With r2SCAN meta-GGA, we obtain for a neutral vacant vanadium site (6-fold site) in V<sub>9</sub>W<sub>4</sub> in R-3m (52-atom cell, V-rich) a defect formation enthalpy ΔH<sub>f</sub> of 2.4 eV.
Calculations on a neutral Se vacancy (site 1 of 2) in Ge7S2Se2Te3 in Cm (56-atom cell, from the pure elements) with PET-OMAD-S (machine-learned potential) yield a defect formation enthalpy ΔH<sub>f</sub> of 2.2 eV.
With r²SCAN+D4, we obtain for a neutral Li interstitial in K2ZnO2 in Ibam (30-atom cell, from the pure elements) a defect formation enthalpy ΔH<sub>f</sub> of 1.6 eV.
With r²SCAN+D3(BJ), we obtain for a neutral vacant lanthanum site (next to 2 As, 1 Ge and 3 Te) in La<sub>6</sub>Ge<sub>2</sub>AsTe<sub>3</sub> in P-1 (36-atom cell, from the pure elements) (remark: doubtful: it includes the strain energy of another functional's geometry) a defect formation enthalpy ΔH<sub>f</sub> of 4.4 eV.
Calculations on a neutral Rb-on-K antisite in RbK2IrH6 in Fm-3m (30-atom cell, from the pure elements) with rev-vdW-DF2 (remark: doubtful: it includes the strain energy of another functional's geometry) yield a defect formation enthalpy ΔH<sub>f</sub> of 0.0 eV.
Calculations on a neutral Hf vacancy in Hf6Zr2N in Fm-3m (36-atom cell, from the pure elements) with MS1 (remark: doubtful) yield a defect formation enthalpy ΔH<sub>f</sub> of 2.6 eV.
With MACE-MPA-0 (machine-learned potential), we obtain for neutral interstitial oxygen in Zr<sub>5</sub>TiN<sub>6</sub> in P-3m1 (36-atom cell, from the pure elements) a defect formation enthalpy ΔH<sub>f</sub> of -0.2 eV.
With PET-OMat-S (machine-learned potential), we obtain for a neutral cobalt-on-iron antisite (6-fold site) in FeCo<sub>2</sub> in R3m (24-atom cell, Fe-rich) a defect formation enthalpy ΔH<sub>f</sub> of -0.1 eV.
Calculations on a neutral vacant gallium site in NbGaF<sub>6</sub> in R-3 (32-atom cell, from the pure elements) with MS1 (remark: doubtful: it includes the strain energy of another functional's geometry) yield a defect formation enthalpy ΔH<sub>f</sub> of 2.8 eV.
With PET-OMat-S (machine-learned potential), we obtain for a neutral niobium-on-iridium antisite in Ti<sub>3</sub>Nb<sub>3</sub>Ir<sub>2</sub> in R32 (32-atom cell, from the pure elements) a defect formation enthalpy ΔH<sub>f</sub> of 2.6 eV.
Calculations on a neutral Pt vacancy in BaPtZn3 in I4mm (25-atom cell, from the pure elements) with DFT-LDA (remark: doubtful: it includes the strain energy of another functional's geometry) yield a defect formation enthalpy ΔH<sub>f</sub> of 2.0 eV.
Calculations on a neutral vacant carbon site (site 4 of 8) in Ta<sub>4</sub>MoSi<sub>3</sub>C<sub>8</sub> in P3m1 (48-atom cell, from the pure elements) with DFT (PBEsol) yield a defect formation enthalpy ΔH<sub>f</sub> of 0.8 eV.
With PET-OMat-S (machine-learned potential), we obtain for a neutral platinum-on-iron antisite in Sc<sub>2</sub>FePt in Fm-3m (32-atom cell, from the pure elements) a defect formation enthalpy ΔH<sub>f</sub> of -2.3 eV.
With HSE06 hybrid DFT, we obtain for a neutral vacant magnesium site in MgPt<sub>4</sub>PdSb in P4/mmm (28-atom cell, from the pure elements) (remark: doubtful: it includes the strain energy of another functional's geometry) a defect formation enthalpy ΔH<sub>f</sub> of 4.1 eV.
With r2SCAN meta-GGA, we obtain for a neutral copper-on-nickel antisite (next to 2 Cu and 10 Ni) in Ni<sub>8</sub>Cu in I4/mmm (27-atom cell, Ni-rich) a defect formation enthalpy ΔH<sub>f</sub> of -0.1 eV.
Calculations on a neutral C vacancy in Ti4C2AsSe in P-6m2 (32-atom cell, from the pure elements) with DFT (PBEsol) yield a defect formation enthalpy ΔH<sub>f</sub> of 2.6 eV.
Calculations on a neutral vacant copper site in SrPtCuAs<sub>2</sub> in P4/nmm (30-atom cell, from the pure elements) with r²SCAN+SOC (remark: doubtful: it includes the strain energy of another functional's geometry) yield a defect formation enthalpy ΔH<sub>f</sub> of 0.3 eV.
With AM05, we obtain for a neutral lead-on-tin antisite in PbSn<sub>2</sub>Te<sub>3</sub> in Immm (30-atom cell, from the pure elements) (remark: doubtful: it includes the strain energy of another functional's geometry) a defect formation enthalpy ΔH<sub>f</sub> of -0.3 eV.
Calculations on a neutral germanium-on-silver antisite in AgCuHgGeTe<sub>4</sub> in I-4 (32-atom cell, from the pure elements) with r2SCAN meta-GGA yield a defect formation enthalpy ΔH<sub>f</sub> of 1.6 eV.
Calculations on a neutral Bi vacancy in K4CdBi2 in R-3m (28-atom cell, from the pure elements) with DFT-LDA (remark: doubtful: it includes the strain energy of another functional's geometry) yield a defect formation enthalpy ΔH<sub>f</sub> of 1.9 eV.
With DFT (PBEsol), we obtain for a neutral vacant nickel site (site 2 of 4) in TiNi<sub>9</sub>Sb<sub>2</sub> in P4/mmm (48-atom cell, from the pure elements) a defect formation enthalpy ΔH<sub>f</sub> of 0.7 eV.
With DFT (PBEsol), we obtain for a neutral vacant gallium site (site 1 of 5) in InGa<sub>5</sub>AlP<sub>7</sub> in Imm2 (28-atom cell, from the pure elements) a defect formation enthalpy ΔH<sub>f</sub> of 4.4 eV.
Calculations on a neutral vacant lanthanum site (next to 3 S and 3 Se) in La<sub>8</sub>AsSe<sub>4</sub>S<sub>3</sub> in R-3m (32-atom cell, from the pure elements) with PET-MAD-S 1.6 (machine-learned potential) yield a defect formation enthalpy ΔH<sub>f</sub> of 2.1 eV.
With DFT-LDA, we obtain for a neutral arsenic-on-gallium antisite (site 1 of 3) in InGa<sub>3</sub>Al<sub>4</sub>As<sub>8</sub> in Pm (32-atom cell, from the pure elements) (remark: doubtful: it includes the strain energy of another functional's geometry) a defect formation enthalpy ΔH<sub>f</sub> of 1.7 eV.
Calculations on a neutral Al-on-Ga antisite (site 3 of 3) in Ga3AlNAs3 in Pm (32-atom cell, from the pure elements) with r²SCAN+D4 (remark: doubtful: it includes the strain energy of another functional's geometry) yield a defect formation enthalpy ΔH<sub>f</sub> of -0.7 eV.
With r2SCAN meta-GGA, we obtain for a neutral Ra vacancy in Ra2FeTaO6 in Fm-3m (40-atom cell, from the pure elements) (remark: not the ground state) a defect formation enthalpy ΔH<sub>f</sub> of 8.8 eV.
With r²SCAN+rVV10, we obtain for neutral interstitial hydrogen in RhNi<sub>4</sub>CuAl<sub>6</sub> in Amm2 (24-atom cell, from the pure elements) a defect formation enthalpy ΔH<sub>f</sub> of 0.8 eV.
Calculations on a neutral vacant tantalum site (site 1 of 3) in Ta<sub>5</sub>Cr in Cmmm (24-atom cell, Ta-rich) with r²SCAN+rVV10 yield a defect formation enthalpy ΔH<sub>f</sub> of 4.2 eV.
With HSE06 hybrid DFT, we obtain for a neutral zirconium-on-aluminum antisite (site 2 of 3) in Zr<sub>2</sub>NiAl<sub>8</sub> in P4/mmm (44-atom cell, from the pure elements) (remark: doubtful: it includes the strain energy of another functional's geometry) a defect formation enthalpy ΔH<sub>f</sub> of 0.4 eV.
Calculations on a neutral vacant selenium site (site 1 of 3) in Mo<sub>4</sub>S<sub>4</sub>Se<sub>3</sub>Te in Cm (24-atom cell, from the pure elements) with MACE-MPA-0+D3(BJ) (machine-learned potential) yield a defect formation enthalpy ΔH<sub>f</sub> of 2.8 eV.
Calculations on a neutral sulfur-on-copper antisite in MgCuSnS<sub>4</sub> in Imma (28-atom cell, from the pure elements) with r2SCAN meta-GGA (remark: doubtful: the cell, or its vacuum, may be too small for this result) yield a defect formation enthalpy ΔH<sub>f</sub> of 1.7 eV.
With r2SCAN meta-GGA, we obtain for a neutral vacant copper site (next to 4 Ag, 4 Co and 4 Cu) in CoAgCu<sub>3</sub> in I4mm (25-atom cell, from the pure elements) (remark: doubtful: the cells may be in different spin or electronic states, so their differences needn't come from the stated change) a defect formation enthalpy ΔH<sub>f</sub> of 0.8 eV.